Relaxed structures from a DFT study of these cases:
- H2 adsorbed on Cu2O(100) with 5.6 bridging OH per nm² (a model of copper's native oxide), carrying the product of Mo(C6H6)2 → C12H11Mo* + H* (by C-H scission)
- the reaction Mo(C6H6)(C6H5)* + H2 → Mo(C6H5)(H2)* + C6H6 (with the co-reactant's H-H bond parted) on Cu2O(100) with 5.6 bridging OH per nm² (a model of copper's native oxide), carrying the product of Mo(C6H6)2 → C12H11Mo* + H* (by C-H scission)

They can include metastable forms and reference structures, such as a clean host or a free molecule. Learned potentials proposed many of the starting structures, and made any amorphous part.

A slab (C12Cu64H30MoO40), relaxed in r2SCAN+rVV10 with the first 56 atoms held:
147
Lattice="11.9648 0 0 0 11.9648 0 0 0 30" pbc="T T F"
H 2.984 0.804 6.008
H 8.967 0.816 6.012
H 5.975 3.802 6.002
H 11.955 3.81 6.005
H 2.991 6.791 6.003
H 8.97 6.787 6
H -0.001 9.783 6.015
H 5.982 9.79 6.003
O 5.976 2.989 6.521
O 11.957 2.994 6.521
O 2.989 5.976 6.522
O 8.971 5.975 6.521
O 5.98 8.975 6.521
O 11.962 8.967 6.53
O 2.984 11.954 6.526
O 8.966 11.963 6.525
Cu 1.565 0.014 7.71
Cu 4.402 0.014 7.711
Cu 7.549 0.019 7.712
Cu 10.384 0.017 7.71
Cu 1.411 3.013 7.706
Cu 4.558 3.011 7.706
Cu 7.394 3.013 7.707
Cu 10.54 3.014 7.707
Cu 1.57 6.001 7.706
Cu 4.406 5.999 7.708
Cu 7.552 5.999 7.706
Cu 10.388 6.001 7.708
Cu 1.416 8.988 7.714
Cu 4.563 8.997 7.706
Cu 7.397 8.995 7.708
Cu 10.542 8.988 7.713
O 5.975 0.001 8.656
O 2.984 2.988 8.651
O 8.967 2.99 8.653
O 5.98 5.982 8.652
O 11.962 5.983 8.652
O 2.992 8.972 8.655
O 8.968 8.971 8.656
O 11.957 11.963 8.655
Cu 2.983 1.487 9.714
Cu 5.978 1.505 9.71
Cu 8.969 1.488 9.714
Cu 11.958 1.503 9.708
Cu 2.985 4.491 9.708
Cu 5.98 4.481 9.716
Cu 8.97 4.493 9.71
Cu 11.96 4.482 9.714
Cu 2.989 7.469 9.715
Cu 5.978 7.486 9.708
Cu 8.969 7.469 9.718
Cu 11.961 7.485 9.71
Cu 2.986 10.476 9.71
Cu 5.977 10.464 9.717
Cu 8.969 10.476 9.71
Cu 11.958 10.46 9.715
O 9.038 0.002 10.791
O 6.036 2.99 10.793
O 11.91 2.99 10.781
O 2.937 5.978 10.796
O 9.061 5.976 10.798
O 0.001 8.967 10.785
O 5.88 8.972 10.777
O 2.97 11.96 10.794
Cu 4.495 0.014 11.833
Cu 7.532 0.035 11.841
Cu 1.476 2.991 11.791
Cu 4.505 2.992 11.81
Cu 4.477 5.969 11.811
Cu 7.535 5.966 11.824
Cu 7.4 8.985 11.794
Cu 10.441 8.954 11.822
Cu 7.508 3.016 11.903
Cu 10.463 3.025 11.909
Cu 10.52 6.042 11.936
Cu 1.484 6.054 11.94
Cu 1.457 8.955 11.913
Cu 4.409 8.972 11.881
Cu 1.506 11.893 11.919
Cu 10.517 11.916 11.894
O 2.982 2.979 12.833
O 6.008 5.947 12.848
O 8.903 8.999 12.833
O 6.018 0.064 12.881
O 8.989 3.057 13.003
O 2.944 8.981 12.995
O 0.018 11.8 13.002
O 0.017 6.127 13.06
Cu 3.094 1.355 13.727
Cu 0.177 1.464 13.826
Cu 5.916 1.632 13.843
Cu 5.917 4.386 13.825
Cu 0.194 4.452 13.801
Cu 3.115 4.571 13.764
Cu 8.833 7.419 13.777
Cu 5.998 7.541 13.777
Cu 11.821 10.072 13.762
Cu 6.017 10.435 13.802
Cu 8.92 10.585 13.778
Cu 8.997 1.462 13.904
Cu 8.94 4.638 13.935
Cu 3.161 7.391 13.884
Cu 3.137 10.586 13.872
Cu 11.862 7.669 14.146
O 0.311 2.959 14.884
O 5.948 8.983 14.947
O 8.935 -0.001 15.023
O 3.334 5.938 15.013
O 3.296 0.04 15.068
O 5.726 3.015 15.083
O 8.811 6.088 15.069
H 4.224 0.026 15.348
H 4.243 5.917 15.342
H 1.157 2.951 15.373
H 6.72 8.959 15.524
C 11.74 9.071 15.45
H 9.747 11.904 15.544
H 9.62 6.243 15.588
H 9.563 8.918 15.639
H 6.487 3.016 15.678
H 1.936 9.256 15.759
H 3.686 2.946 16.002
H 1.391 5.246 16.013
H 10.908 4.798 16.131
H 2.848 1.691 16.213
C 10.489 9.121 16.174
C 0.961 9.312 16.236
O 2.817 2.655 16.322
C 11.39 5.341 16.939
C 0.823 5.553 16.881
H 7.658 7.351 16.866
Mo 11.815 7.619 17.292
H 7.339 7.766 17.4
C 10.42 9.413 17.551
C 0.895 9.617 17.611
C 1.495 6.18 17.949
H 2.565 6.338 17.895
H 9.576 5.613 18.102
C 10.646 5.775 18.058
H 9.462 9.431 18.058
H 1.809 9.776 18.17
C 11.612 9.647 18.279
C 11.319 6.397 19.137
C 0.757 6.591 19.087
H 11.571 9.842 19.343
H 1.26 7.086 19.908
H 10.759 6.746 19.996

A slab (C12Cu64H30MoO40), relaxed in r2SCAN+rVV10 with the first 56 atoms held:
147
Lattice="11.9648 0 0 0 11.9648 0 0 0 30" pbc="T T F"
H 2.984 0.804 6.008
H 8.967 0.816 6.012
H 5.975 3.802 6.002
H 11.955 3.81 6.005
H 2.991 6.791 6.003
H 8.97 6.787 6
H -0.001 9.783 6.015
H 5.982 9.79 6.003
O 5.976 2.989 6.521
O 11.957 2.994 6.521
O 2.989 5.976 6.522
O 8.971 5.975 6.521
O 5.98 8.975 6.521
O 11.962 8.967 6.53
O 2.984 11.954 6.526
O 8.966 11.963 6.525
Cu 1.565 0.014 7.71
Cu 4.402 0.014 7.711
Cu 7.549 0.019 7.712
Cu 10.384 0.017 7.71
Cu 1.411 3.013 7.706
Cu 4.558 3.011 7.706
Cu 7.394 3.013 7.707
Cu 10.54 3.014 7.707
Cu 1.57 6.001 7.706
Cu 4.406 5.999 7.708
Cu 7.552 5.999 7.706
Cu 10.388 6.001 7.708
Cu 1.416 8.988 7.714
Cu 4.563 8.997 7.706
Cu 7.397 8.995 7.708
Cu 10.542 8.988 7.713
O 5.975 0.001 8.656
O 2.984 2.988 8.651
O 8.967 2.99 8.653
O 5.98 5.982 8.652
O 11.962 5.983 8.652
O 2.992 8.972 8.655
O 8.968 8.971 8.656
O 11.957 11.963 8.655
Cu 2.983 1.487 9.714
Cu 5.978 1.505 9.71
Cu 8.969 1.488 9.714
Cu 11.958 1.503 9.708
Cu 2.985 4.491 9.708
Cu 5.98 4.481 9.716
Cu 8.97 4.493 9.71
Cu 11.96 4.482 9.714
Cu 2.989 7.469 9.715
Cu 5.978 7.486 9.708
Cu 8.969 7.469 9.718
Cu 11.961 7.485 9.71
Cu 2.986 10.476 9.71
Cu 5.977 10.464 9.717
Cu 8.969 10.476 9.71
Cu 11.958 10.46 9.715
O 9.014 0.001 10.79
O 6.014 2.99 10.792
O 11.915 2.99 10.778
O 2.93 5.978 10.796
O 9.08 5.976 10.797
O 0.042 8.967 10.788
O 5.852 8.972 10.779
O 2.984 11.963 10.793
Cu 4.493 0.014 11.849
Cu 7.511 0.019 11.846
Cu 1.453 3 11.828
Cu 4.491 2.998 11.823
Cu 4.474 5.975 11.802
Cu 7.543 5.971 11.808
Cu 10.46 8.946 11.793
Cu 7.389 8.978 11.774
Cu 7.505 3.011 11.876
Cu 10.445 3.013 11.877
Cu 10.544 6.056 11.935
Cu 1.483 8.961 11.942
Cu 4.402 8.978 11.915
Cu 1.52 11.894 11.905
Cu 10.513 11.893 11.864
Cu 1.495 6.054 11.957
O 6.009 5.967 12.824
O 8.91 8.977 12.789
O 6.006 0.038 12.904
O 2.968 2.999 12.856
O 8.98 3.038 12.982
O 0.025 11.777 12.961
O 0.037 6.141 13.076
O 2.952 8.998 13.055
Cu 3.155 1.414 13.774
Cu 11.903 1.452 13.773
Cu 6.045 4.409 13.809
Cu 11.945 4.443 13.79
Cu 3.201 4.552 13.809
Cu 8.859 7.406 13.751
Cu 6.046 7.547 13.777
Cu 11.785 10.074 13.757
Cu 6.045 10.41 13.824
Cu 8.935 10.55 13.757
Cu 9.007 1.431 13.874
Cu 6.037 1.616 13.851
Cu 8.983 4.629 13.907
Cu 3.2 7.393 13.915
Cu 3.162 10.619 13.905
Cu 11.888 7.682 14.169
O 11.863 2.935 14.85
O 3.439 5.928 15.029
O 8.846 6.08 15.046
O 6.062 8.963 14.983
O 8.938 11.929 14.999
O 3.284 0.091 15.095
O 6.015 3.03 15.053
H 4.364 5.922 15.312
H 4.187 0.09 15.442
H 0.657 2.861 15.467
H 6.893 8.955 15.474
C 11.709 9.1 15.456
H 9.742 11.875 15.531
H 6.841 3.036 15.554
H 9.645 6.232 15.579
H 9.549 8.795 15.627
H 1.236 5.241 15.778
H 1.884 9.436 15.781
H 2.416 1.537 16.182
C 10.455 9.053 16.173
H 10.808 4.799 16.309
C 0.906 9.415 16.252
H 2.837 2.997 16.365
O 2.095 2.397 16.505
C 0.825 5.558 16.731
H 4.329 8.764 16.739
C 11.418 5.354 17.015
H 3.796 8.631 17.245
Mo 11.888 7.627 17.272
H 2.708 6.36 17.412
C 10.357 9.305 17.556
C 0.809 9.695 17.631
C 1.669 6.197 17.66
H 9.398 9.241 18.057
C 10.877 5.796 18.244
H 1.705 9.916 18.198
C 11.525 9.614 18.295
H 9.828 5.64 18.465
C 1.131 6.632 18.897
C 11.724 6.426 19.187
H 11.465 9.788 19.362
H 1.763 7.142 19.613
H 11.311 6.795 20.119

A slab (C12Cu64H28MoO40), relaxed in r2SCAN+rVV10 with the first 56 atoms held:
145
Lattice="11.9648 0 0 0 11.9648 0 0 0 30" pbc="T T F"
H 2.984 0.804 6.008
H 8.967 0.816 6.012
H 5.975 3.802 6.002
H 11.955 3.81 6.005
H 2.991 6.791 6.003
H 8.97 6.787 6
H -0.001 9.783 6.015
H 5.982 9.79 6.003
O 5.976 2.989 6.521
O 11.957 2.994 6.521
O 2.989 5.976 6.522
O 8.971 5.975 6.521
O 5.98 8.975 6.521
O 11.962 8.967 6.53
O 2.984 11.954 6.526
O 8.966 11.963 6.525
Cu 1.565 0.014 7.71
Cu 4.402 0.014 7.711
Cu 7.549 0.019 7.712
Cu 10.384 0.017 7.71
Cu 1.411 3.013 7.706
Cu 4.558 3.011 7.706
Cu 7.394 3.013 7.707
Cu 10.54 3.014 7.707
Cu 1.57 6.001 7.706
Cu 4.406 5.999 7.708
Cu 7.552 5.999 7.706
Cu 10.388 6.001 7.708
Cu 1.416 8.988 7.714
Cu 4.563 8.997 7.706
Cu 7.397 8.995 7.708
Cu 10.542 8.988 7.713
O 5.975 0.001 8.656
O 2.984 2.988 8.651
O 8.967 2.99 8.653
O 5.98 5.982 8.652
O 11.962 5.983 8.652
O 2.992 8.972 8.655
O 8.968 8.971 8.656
O 11.957 11.963 8.655
Cu 2.983 1.487 9.714
Cu 5.978 1.505 9.71
Cu 8.969 1.488 9.714
Cu 11.958 1.503 9.708
Cu 2.985 4.491 9.708
Cu 5.98 4.481 9.716
Cu 8.97 4.493 9.71
Cu 11.96 4.482 9.714
Cu 2.989 7.469 9.715
Cu 5.978 7.486 9.708
Cu 8.969 7.469 9.718
Cu 11.961 7.485 9.71
Cu 2.986 10.476 9.71
Cu 5.977 10.464 9.717
Cu 8.969 10.476 9.71
Cu 11.958 10.46 9.715
O 9.059 -0.001 10.79
O 6.016 2.99 10.791
O 11.941 2.99 10.784
O 2.954 5.98 10.792
O 9.014 5.977 10.794
O 5.905 8.972 10.783
O 11.953 8.968 10.785
O 2.955 11.96 10.795
Cu 4.49 0.014 11.823
Cu 7.543 0.026 11.828
Cu 1.49 2.996 11.819
Cu 4.499 2.999 11.826
Cu 4.471 5.978 11.838
Cu 7.501 5.97 11.841
Cu 7.424 8.976 11.81
Cu 7.496 3.008 11.884
Cu 10.48 3.01 11.889
Cu 1.485 6.012 11.908
Cu 10.491 5.987 11.901
Cu 1.43 8.988 11.927
Cu 4.418 8.981 11.869
Cu 10.457 8.976 11.859
Cu 1.505 11.937 11.943
Cu 10.528 11.956 11.913
O 6.024 0.058 12.858
O 2.992 2.996 12.867
O 5.99 5.958 12.887
O 8.919 8.967 12.868
O 8.993 3.033 12.958
O 0.002 6.063 12.997
O 2.941 8.999 12.97
O 0.021 11.886 13.037
Cu 3.129 1.368 13.748
Cu 5.946 1.627 13.827
Cu 3.072 4.586 13.808
Cu 8.854 7.389 13.816
Cu 5.999 7.551 13.81
Cu 11.809 10.155 13.776
Cu 6.035 10.432 13.79
Cu 8.918 10.559 13.799
Cu 0.231 1.523 13.907
Cu 8.958 1.458 13.886
Cu 5.901 4.392 13.854
Cu 0.231 4.497 13.929
Cu 8.939 4.592 13.914
Cu 3.12 7.41 13.876
Cu 11.815 7.722 13.852
Cu 3.185 10.596 13.857
O 8.874 0.004 15.002
O 0.402 2.998 14.99
O 3.193 5.977 15.033
O 5.98 9 14.965
O 3.397 0.037 15.06
O 5.744 2.997 15.086
O 8.839 6.023 15.06
H 4.336 0.032 15.3
H 1.272 2.983 15.433
C 11.779 8.974 15.364
H 4.053 5.964 15.473
H 6.772 8.99 15.515
H 9.666 6.12 15.576
H 2 9.262 15.567
H 9.657 11.915 15.571
H 6.503 3.007 15.683
H 9.609 8.935 15.82
H 3.866 2.903 15.978
C 1.036 9.523 15.999
C 10.575 9.281 16.185
H 2.967 1.704 16.256
O 2.98 2.672 16.306
H 11.051 4.416 16.593
Mo 11.868 7.357 16.629
H 1.537 4.831 16.805
C 0.993 10.543 16.94
C 10.577 10.347 17.106
C 11.406 5.235 17.206
H 1.927 10.999 17.246
C 0.837 5.44 17.36
H 9.63 10.652 17.543
C 11.743 11 17.47
H 9.42 5.973 17.725
C 10.485 6.115 17.854
C 1.316 6.552 18.103
H 2.377 6.76 18.129
H 11.724 11.823 18.172
C 10.969 7.193 18.647
C 0.398 7.43 18.761
H 10.272 7.905 19.067
H 0.755 8.31 19.279

A slab (C12Cu64H30MoO40), relaxed in r2SCAN+rVV10 with the first 56 atoms held:
147
Lattice="11.9648 0 0 0 11.9648 0 0 0 30" pbc="T T F"
H 2.984 0.804 6.008
H 8.967 0.816 6.012
H 5.975 3.802 6.002
H 11.955 3.81 6.005
H 2.991 6.791 6.003
H 8.97 6.787 6
H -0.001 9.783 6.015
H 5.982 9.79 6.003
O 5.976 2.989 6.521
O 11.957 2.994 6.521
O 2.989 5.976 6.522
O 8.971 5.975 6.521
O 5.98 8.975 6.521
O 11.962 8.967 6.53
O 2.984 11.954 6.526
O 8.966 11.963 6.525
Cu 1.565 0.014 7.71
Cu 4.402 0.014 7.711
Cu 7.549 0.019 7.712
Cu 10.384 0.017 7.71
Cu 1.411 3.013 7.706
Cu 4.558 3.011 7.706
Cu 7.394 3.013 7.707
Cu 10.54 3.014 7.707
Cu 1.57 6.001 7.706
Cu 4.406 5.999 7.708
Cu 7.552 5.999 7.706
Cu 10.388 6.001 7.708
Cu 1.416 8.988 7.714
Cu 4.563 8.997 7.706
Cu 7.397 8.995 7.708
Cu 10.542 8.988 7.713
O 5.975 0.001 8.656
O 2.984 2.988 8.651
O 8.967 2.99 8.653
O 5.98 5.982 8.652
O 11.962 5.983 8.652
O 2.992 8.972 8.655
O 8.968 8.971 8.656
O 11.957 11.963 8.655
Cu 2.983 1.487 9.714
Cu 5.978 1.505 9.71
Cu 8.969 1.488 9.714
Cu 11.958 1.503 9.708
Cu 2.985 4.491 9.708
Cu 5.98 4.481 9.716
Cu 8.97 4.493 9.71
Cu 11.96 4.482 9.714
Cu 2.989 7.469 9.715
Cu 5.978 7.486 9.708
Cu 8.969 7.469 9.718
Cu 11.961 7.485 9.71
Cu 2.986 10.476 9.71
Cu 5.977 10.464 9.717
Cu 8.969 10.476 9.71
Cu 11.958 10.46 9.715
O 9.017 0 10.789
O 6.012 2.99 10.792
O 11.915 2.99 10.778
O 2.936 5.978 10.797
O 9.088 5.977 10.797
O 0.03 8.967 10.788
O 5.854 8.972 10.779
O 2.983 11.963 10.793
Cu 4.494 0.014 11.847
Cu 7.514 0.018 11.846
Cu 1.452 3.002 11.828
Cu 4.49 3 11.823
Cu 4.482 5.975 11.8
Cu 7.554 5.971 11.811
Cu 10.452 8.947 11.8
Cu 7.385 8.978 11.781
Cu 7.504 3.009 11.873
Cu 10.445 3.009 11.877
Cu 10.552 6.055 11.935
Cu 1.474 8.959 11.937
Cu 4.397 8.978 11.907
Cu 1.518 11.896 11.905
Cu 10.512 11.893 11.868
Cu 1.5 6.053 11.958
O 6.019 5.967 12.823
O 8.903 8.978 12.799
O 6.008 0.038 12.9
O 2.966 3.003 12.857
O 8.978 3.033 12.98
O 2.946 8.999 13.045
O 0.025 11.778 12.964
O 0.043 6.139 13.079
Cu 3.153 1.418 13.772
Cu 11.896 1.453 13.775
Cu 6.038 1.615 13.847
Cu 6.052 4.41 13.808
Cu 11.943 4.443 13.798
Cu 3.203 4.556 13.807
Cu 8.872 7.405 13.759
Cu 6.029 7.546 13.778
Cu 11.79 10.074 13.758
Cu 6.023 10.413 13.826
Cu 8.927 10.549 13.767
Cu 9.004 1.427 13.876
Cu 9.006 4.624 13.905
Cu 3.202 7.394 13.905
Cu 3.156 10.623 13.893
Cu 11.892 7.681 14.17
O 11.854 2.934 14.857
O 6.02 3.029 15.05
O 3.447 5.934 15.024
O 8.895 6.073 15.048
O 5.984 8.964 14.976
O 8.933 11.93 15.007
O 3.279 0.092 15.089
H 4.375 5.927 15.299
H 4.184 0.089 15.433
H 0.645 2.853 15.477
H 6.848 3.028 15.547
H 6.772 8.945 15.533
C 11.724 9.099 15.457
H 9.739 11.877 15.537
H 9.709 6.226 15.56
H 9.562 8.808 15.64
H 1.258 5.247 15.791
H 1.904 9.424 15.774
H 2.399 1.511 16.179
C 10.473 9.063 16.179
C 0.926 9.411 16.248
H 10.836 4.793 16.342
H 2.809 2.968 16.406
O 2.069 2.361 16.52
C 0.85 5.572 16.742
H 7.668 7.18 16.87
C 11.446 5.359 17.038
Mo 11.906 7.637 17.28
H 2.734 6.393 17.408
H 7.314 7.562 17.407
C 10.382 9.324 17.561
C 0.835 9.702 17.626
C 1.696 6.225 17.662
H 9.424 9.268 18.064
H 1.736 9.918 18.189
C 10.912 5.804 18.268
C 11.554 9.632 18.294
H 9.867 5.641 18.502
C 1.164 6.66 18.901
C 11.76 6.443 19.203
H 11.498 9.81 19.361
H 1.798 7.174 19.613
H 11.355 6.804 20.14

A slab (C12Cu64H30MoO40), relaxed in r2SCAN+rVV10 with the first 56 atoms held:
147
Lattice="11.9648 0 0 0 11.9648 0 0 0 30" pbc="T T F"
H 2.984 0.804 6.008
H 8.967 0.816 6.012
H 5.975 3.802 6.002
H 11.955 3.81 6.005
H 2.991 6.791 6.003
H 8.97 6.787 6
H -0.001 9.783 6.015
H 5.982 9.79 6.003
O 5.976 2.989 6.521
O 11.957 2.994 6.521
O 2.989 5.976 6.522
O 8.971 5.975 6.521
O 5.98 8.975 6.521
O 11.962 8.967 6.53
O 2.984 11.954 6.526
O 8.966 11.963 6.525
Cu 1.565 0.014 7.71
Cu 4.402 0.014 7.711
Cu 7.549 0.019 7.712
Cu 10.384 0.017 7.71
Cu 1.411 3.013 7.706
Cu 4.558 3.011 7.706
Cu 7.394 3.013 7.707
Cu 10.54 3.014 7.707
Cu 1.57 6.001 7.706
Cu 4.406 5.999 7.708
Cu 7.552 5.999 7.706
Cu 10.388 6.001 7.708
Cu 1.416 8.988 7.714
Cu 4.563 8.997 7.706
Cu 7.397 8.995 7.708
Cu 10.542 8.988 7.713
O 5.975 0.001 8.656
O 2.984 2.988 8.651
O 8.967 2.99 8.653
O 5.98 5.982 8.652
O 11.962 5.983 8.652
O 2.992 8.972 8.655
O 8.968 8.971 8.656
O 11.957 11.963 8.655
Cu 2.983 1.487 9.714
Cu 5.978 1.505 9.71
Cu 8.969 1.488 9.714
Cu 11.958 1.503 9.708
Cu 2.985 4.491 9.708
Cu 5.98 4.481 9.716
Cu 8.97 4.493 9.71
Cu 11.96 4.482 9.714
Cu 2.989 7.469 9.715
Cu 5.978 7.486 9.708
Cu 8.969 7.469 9.718
Cu 11.961 7.485 9.71
Cu 2.986 10.476 9.71
Cu 5.977 10.464 9.717
Cu 8.969 10.476 9.71
Cu 11.958 10.46 9.715
O 9.018 0.001 10.79
O 6.015 2.99 10.792
O 11.917 2.99 10.778
O 2.937 5.978 10.797
O 9.078 5.977 10.797
O 0.031 8.967 10.788
O 5.851 8.972 10.778
O 2.982 11.963 10.793
Cu 4.492 0.015 11.847
Cu 7.513 0.02 11.845
Cu 1.458 3.002 11.824
Cu 4.493 3.001 11.823
Cu 4.479 5.975 11.806
Cu 7.545 5.973 11.812
Cu 10.452 8.949 11.799
Cu 7.383 8.981 11.78
Cu 7.506 3.011 11.877
Cu 10.448 3.011 11.878
Cu 10.543 6.054 11.932
Cu 1.475 8.956 11.937
Cu 4.396 8.976 11.908
Cu 1.517 11.891 11.907
Cu 10.512 11.891 11.869
Cu 1.498 6.053 11.954
O 6.014 5.968 12.831
O 8.902 8.986 12.797
O 6.008 0.042 12.899
O 2.97 3.005 12.856
O 8.982 3.036 12.981
O 2.946 8.991 13.047
O 0.024 11.77 12.966
O 0.037 6.138 13.071
Cu 3.147 1.413 13.765
Cu 11.918 1.446 13.775
Cu 6.031 1.617 13.849
Cu 6.042 4.41 13.814
Cu 11.962 4.442 13.788
Cu 3.194 4.558 13.811
Cu 8.862 7.414 13.756
Cu 6.022 7.549 13.782
Cu 11.795 10.067 13.764
Cu 6.019 10.417 13.826
Cu 8.923 10.556 13.766
Cu 9.005 1.432 13.878
Cu 8.992 4.628 13.904
Cu 3.193 7.387 13.912
Cu 3.149 10.616 13.894
Cu 11.877 7.673 14.168
O 11.89 2.933 14.848
O 3.426 5.93 15.039
O 8.871 6.08 15.043
O 5.974 8.969 14.977
O 8.931 11.935 15.008
O 3.274 0.088 15.086
O 6.004 3.028 15.055
H 4.352 5.925 15.321
H 4.18 0.083 15.426
H 0.687 2.861 15.462
H 6.758 8.95 15.54
C 11.722 9.087 15.46
H 9.738 11.879 15.537
H 6.829 3.031 15.557
H 9.681 6.235 15.561
H 9.554 8.843 15.644
H 1.264 5.236 15.818
H 1.909 9.356 15.777
H 2.438 1.543 16.177
C 10.471 9.074 16.184
H 2.873 3.001 16.349
H 10.824 4.777 16.267
C 0.932 9.365 16.252
O 2.127 2.407 16.5
C 0.82 5.545 16.757
H 7.686 7.221 16.875
C 11.406 5.332 16.996
Mo 11.866 7.609 17.277
H 7.372 7.615 17.427
H 2.676 6.352 17.513
C 10.387 9.334 17.567
C 0.85 9.647 17.632
C 1.628 6.182 17.721
H 9.429 9.298 18.071
C 10.818 5.77 18.203
H 1.756 9.838 18.195
C 11.567 9.608 18.299
H 9.762 5.61 18.386
C 1.045 6.604 18.941
C 11.627 6.399 19.179
H 11.517 9.786 19.366
H 1.649 7.113 19.683
H 11.181 6.761 20.098

A slab (C12Cu64H28MoO40), relaxed in r2SCAN+rVV10 with the first 56 atoms held:
145
Lattice="11.9648 0 0 0 11.9648 0 0 0 30" pbc="T T F"
H 2.984 0.804 6.008
H 8.967 0.816 6.012
H 5.975 3.802 6.002
H 11.955 3.81 6.005
H 2.991 6.791 6.003
H 8.97 6.787 6
H -0.001 9.783 6.015
H 5.982 9.79 6.003
O 5.976 2.989 6.521
O 11.957 2.994 6.521
O 2.989 5.976 6.522
O 8.971 5.975 6.521
O 5.98 8.975 6.521
O 11.962 8.967 6.53
O 2.984 11.954 6.526
O 8.966 11.963 6.525
Cu 1.565 0.014 7.71
Cu 4.402 0.014 7.711
Cu 7.549 0.019 7.712
Cu 10.384 0.017 7.71
Cu 1.411 3.013 7.706
Cu 4.558 3.011 7.706
Cu 7.394 3.013 7.707
Cu 10.54 3.014 7.707
Cu 1.57 6.001 7.706
Cu 4.406 5.999 7.708
Cu 7.552 5.999 7.706
Cu 10.388 6.001 7.708
Cu 1.416 8.988 7.714
Cu 4.563 8.997 7.706
Cu 7.397 8.995 7.708
Cu 10.542 8.988 7.713
O 5.975 0.001 8.656
O 2.984 2.988 8.651
O 8.967 2.99 8.653
O 5.98 5.982 8.652
O 11.962 5.983 8.652
O 2.992 8.972 8.655
O 8.968 8.971 8.656
O 11.957 11.963 8.655
Cu 2.983 1.487 9.714
Cu 5.978 1.505 9.71
Cu 8.969 1.488 9.714
Cu 11.958 1.503 9.708
Cu 2.985 4.491 9.708
Cu 5.98 4.481 9.716
Cu 8.97 4.493 9.71
Cu 11.96 4.482 9.714
Cu 2.989 7.469 9.715
Cu 5.978 7.486 9.708
Cu 8.969 7.469 9.718
Cu 11.961 7.485 9.71
Cu 2.986 10.476 9.71
Cu 5.977 10.464 9.717
Cu 8.969 10.476 9.71
Cu 11.958 10.46 9.715
O 9.015 0.001 10.79
O 6.016 2.989 10.792
O 11.913 2.99 10.778
O 2.93 5.977 10.797
O 9.079 5.977 10.797
O 0.036 8.967 10.788
O 5.857 8.972 10.779
O 2.983 11.963 10.793
Cu 4.493 0.01 11.846
Cu 7.512 0.015 11.846
Cu 1.453 3.001 11.824
Cu 4.492 2.998 11.821
Cu 4.474 5.975 11.801
Cu 7.543 5.973 11.809
Cu 10.459 8.946 11.8
Cu 7.391 8.978 11.78
Cu 7.506 3.011 11.877
Cu 10.445 3.014 11.879
Cu 10.542 6.055 11.937
Cu 1.48 8.956 11.937
Cu 4.403 8.975 11.91
Cu 1.518 11.891 11.905
Cu 10.512 11.89 11.867
Cu 1.493 6.052 11.956
O 6.009 5.968 12.825
O 8.91 8.979 12.798
O 6.006 0.029 12.901
O 2.968 3 12.852
O 8.98 3.041 12.985
O 2.951 8.991 13.047
O 0.024 11.769 12.962
O 0.035 6.137 13.077
Cu 3.147 1.41 13.765
Cu 11.91 1.444 13.773
Cu 6.03 1.609 13.844
Cu 6.039 4.408 13.805
Cu 11.952 4.439 13.789
Cu 3.195 4.554 13.805
Cu 8.852 7.411 13.763
Cu 6.031 7.546 13.782
Cu 11.804 10.067 13.765
Cu 6.028 10.404 13.827
Cu 8.929 10.552 13.763
Cu 9.004 1.433 13.875
Cu 8.977 4.632 13.91
Cu 3.198 7.387 13.911
Cu 3.153 10.615 13.897
Cu 11.891 7.674 14.175
O 11.875 2.929 14.848
O 6.001 3.024 15.045
O 3.433 5.926 15.03
O 6.015 8.96 14.989
O 8.935 11.933 15.003
O 3.276 0.087 15.087
O 8.834 6.081 15.052
H 4.36 5.918 15.309
H 4.182 0.085 15.428
H 0.67 2.856 15.464
H 6.825 3.027 15.548
H 6.831 8.951 15.504
C 11.732 9.092 15.463
H 9.742 11.881 15.531
H 9.632 6.233 15.587
H 9.567 8.827 15.634
H 1.258 5.242 15.793
H 1.915 9.385 15.791
H 2.426 1.536 16.178
C 10.478 9.067 16.18
H 2.852 2.997 16.346
H 10.821 4.793 16.275
C 0.935 9.382 16.261
O 2.111 2.399 16.502
C 0.828 5.552 16.739
C 11.416 5.343 16.997
Mo 11.884 7.615 17.278
H 2.698 6.353 17.467
C 10.385 9.321 17.563
C 0.843 9.663 17.641
C 1.653 6.184 17.691
H 9.424 9.277 18.063
C 10.85 5.777 18.216
H 1.744 9.863 18.209
C 11.557 9.607 18.303
H 9.797 5.621 18.416
C 1.09 6.606 18.921
C 11.676 6.4 19.181
H 11.5 9.782 19.37
H 1.707 7.11 19.655
H 11.246 6.759 20.109
